DFT results

Sr3LaTa3O12 (R3m), holes by r2SCAN with spin–orbit coupling → thermoelectric power at room temperature and a carrier density of 1e+18 cm⁻³ 710 μV/K, thermoelectric power at room temperature and a carrier density of 1e+19 cm⁻³ 512 μV/K, thermoelectric power at room temperature and a carrier density of 1e+20 cm⁻³ 319 μV/K, thermoelectric power at room temperature and a carrier density of 1e+21 cm⁻³ 150 μV/K
Ba2SeS (R-3m), holes by HSE06 with spin–orbit coupling → thermoelectric power at room temperature and a carrier density of 1e+18 cm⁻³ 529 μV/K, thermoelectric power at room temperature and a carrier density of 1e+19 cm⁻³ 336 μV/K, thermoelectric power at room temperature and a carrier density of 1e+20 cm⁻³ 170 μV/K, thermoelectric power at room temperature and a carrier density of 1e+21 cm⁻³ 90 μV/K